Simulation summary

SrLaAuGe in No. 216, Sb at the Ge position, 1 in 8
functional: PET-MAD-S 1.6 (machine-learned potential)
substitution energy: -0.93 eV

Sr4SbAs in No. 123, Ba at the Sr position, 1 in 16
functional: WC
remark: doubtful: it includes the strain energy of another functional's geometry
substitution energy: 0.11 eV

CaY2Pd in No. 123, Sc at the Y position, 1 in 16
functional: DFT-PBEsol
substitution energy: 0.15 eV

MgSnGe2O6 in No. 146, Bi at the Ge position (site 2 of 2), 1 in 8
functional: DFT-HSE06
remark: doubtful: it includes the strain energy of another functional's geometry
substitution energy: 4.92 eV

Al2SiO5 in No. 58, Cd at the Al position (5-fold site), 1 in 8
functional: DFT-r2SCAN
remark: doubtful: two programs disagree under PBEsol
substitution energy: 8.16 eV

FeGa in No. 166, Ru at the Fe position (site 1 of 3), 1 in 13
functional: r²SCAN+rVV10
remark: doubtful: it includes the strain energy of another functional's geometry
substitution energy: 0.32 eV

Sr3PtPd8 in No. 12, Cd at the Pd position (7-fold site), 1 in 24
functional: OFR2
remark: doubtful: it includes the strain energy of another functional's geometry
substitution energy: -0.21 eV

MgZnSnO4 in No. 8, F at the O position (site 5 of 6), 1 in 16
functional: SevenNet-l3i5 (machine-learned potential)
substitution energy: -0.40 eV